Computed values

B1WC run on monoclinic Cd4Zn2SeS3Te2 (C2, no. 5) (remark: doubtful: it includes the strain energy of another functional's geometry) finished: energy of mixing ΔE_mix (reference states: Cd2ZnS2Te and Cd2ZnSe2Te, both in space group Imm2) = 1.609 meV/atom